DFT results

Compound	Space group	Case	Functional	Remark	Result
monoclinic hafnium dioxide	P21/c, monoclinic	defect pair of C incorporated on the O sublattice and Mg incorporated on the Hf sublattice (C_O–Mg_Hf), charge +2, at a 3-fold site of O, C1 symmetry, atom: the defect's C, with 2 O, 1 Mg and 2 Hf as neighbours	r2SCAN meta-GGA	-	largest wavenumber from the one-atom partial Hessian (rest of the lattice frozen) 1059 cm⁻¹; middle principal Einstein frequency of the atom with the rest of the lattice held fixed 889 cm⁻¹; lowest principal Einstein frequency of the atom with the rest of the lattice held fixed 528 cm⁻¹
4H-SiC	P63mc	C on Si's site next to interstitial O, 4H polytype, charge 0, C1 symmetry, atom: the defect's C, with 4 C as neighbours	r2SCAN meta-GGA	-	largest wavenumber from the one-atom partial Hessian (rest of the lattice frozen) 852 cm⁻¹; middle principal Einstein frequency of the atom with the rest of the lattice held fixed 709 cm⁻¹; lowest principal Einstein frequency of the atom with the rest of the lattice held fixed 671 cm⁻¹
β-trisilicon tetranitride	P63/m, hexagonal	defect pair of an interstitial O atom and an interstitial O atom (O_i–O_i), charge 0, C1 symmetry, atom: the defect's N, with 1 N and 1 Si as neighbours	r2SCAN meta-GGA	further local modes may be missing	largest wavenumber from the one-atom partial Hessian (rest of the lattice frozen) 1231 cm⁻¹; middle principal Einstein frequency of the atom with the rest of the lattice held fixed 617 cm⁻¹; lowest principal Einstein frequency of the atom with the rest of the lattice held fixed 447 cm⁻¹
wurtzite GaN	P63mc	Fe on Ga's site next to P on N's site, charge +1, C3v symmetry, atom: the defect's P, with 1 Fe and 3 Ga as neighbours	r2SCAN meta-GGA	-	largest wavenumber from the one-atom partial Hessian (rest of the lattice frozen) 385 cm⁻¹; middle principal Einstein frequency of the atom with the rest of the lattice held fixed 384 cm⁻¹; lowest principal Einstein frequency of the atom with the rest of the lattice held fixed 382 cm⁻¹
h-BN	P63/mmc	C on B's site next to C on N's site, at the measured lattice, charge +1, C2v symmetry, atom: the defect's C nearest to N, with 2 N and 1 C as neighbours	HSE06 hybrid DFT	-	largest wavenumber from the one-atom partial Hessian (rest of the lattice frozen) 1209 cm⁻¹
c-elemental silicon	-	defect pair of Al at a substitutional site and an interstitial O atom (Al_Si–O_i), charge -1, C1 but nearly Cs symmetry, atom: the defect's Al, with 1 O and 3 Si as neighbours	r2SCAN meta-GGA	-	largest wavenumber from the one-atom partial Hessian (rest of the lattice frozen) 526 cm⁻¹; middle principal Einstein frequency of the atom with the rest of the lattice held fixed 356 cm⁻¹; lowest principal Einstein frequency of the atom with the rest of the lattice held fixed 354 cm⁻¹
α-aluminium oxide	R-3c, rhombohedral	P incorporated on the Al sublattice (P_Al), charge 0, C3 symmetry, atom: the defect's P, with 3 O as neighbours	PBEsol at r2SCAN's lattice	-	largest wavenumber from the one-atom partial Hessian (rest of the 80-site supercell frozen, one k-point) 409 cm⁻¹
alpha-quartz SiO2	P3221	vacancy of Si next to interstitial H, charge -1, C1 symmetry, atom: the defect's H, with 1 O as neighbours	r2SCAN meta-GGA	may depend on the cell's size and k-points	largest wavenumber from the one-atom partial Hessian (rest of the lattice frozen) 1979 cm⁻¹; middle principal Einstein frequency of the atom with the rest of the lattice held fixed 1101 cm⁻¹; lowest principal Einstein frequency of the atom with the rest of the lattice held fixed 1055 cm⁻¹
indium gallium zinc oxide	P2/m, monoclinic	defect pair of N incorporated on the O sublattice and Si incorporated on the Ga sublattice (N_O–Si_Ga), Ga and Zn ordered in rows, charge +2, C1 symmetry, atom: the defect's N, with 1 O, 1 Si, 1 Ga and 1 Zn as neighbours	r2SCAN meta-GGA	-	largest wavenumber from the one-atom partial Hessian (rest of the lattice frozen) 755 cm⁻¹; middle principal Einstein frequency of the atom with the rest of the lattice held fixed 528 cm⁻¹; lowest principal Einstein frequency of the atom with the rest of the lattice held fixed 495 cm⁻¹
β-gallia	-	defect pair of Be incorporated on the Ga sublattice and C incorporated on the O sublattice (Be_Ga–C_O), charge +3, at a 6-fold site of Ga and a 4-fold site of O, C1 but nearly Cs symmetry, atom: the defect's Be, with 4 O and 2 Ga as neighbours	r2SCAN meta-GGA	-	largest wavenumber from the one-atom partial Hessian (rest of the lattice frozen) 787 cm⁻¹; middle principal Einstein frequency of the atom with the rest of the lattice held fixed 624 cm⁻¹; lowest principal Einstein frequency of the atom with the rest of the lattice held fixed 488 cm⁻¹